Crystal & Case & Functional & Remark & Wave number (harmonic) [cm⁻¹] \\
\hline
α-cristobalite SiO2(101) with 4.9 single silanols per nm² & gain peak (mostly the O-H stretch of hydrogen-bonded OH bonded to Si; the higher in wavenumber of 2 such) in the infrared difference spectrum (after less before, reacting groups only, field normal to the surface, 20 cm-1 line width) of the step Hf-O-H* + InMe3 → Hf-O-InMe2* + CH4 (earlier: HfCl4 binds at O-H and loses Cl as HCl, then H2O replaces the grafted group's Cl with OH, releasing HCl (three times)), 1.6 nm² cell & r2SCAN+rVV10 & such values missed their lab check in r2SCAN+rVV10; the product may have lower forms & 3415 \\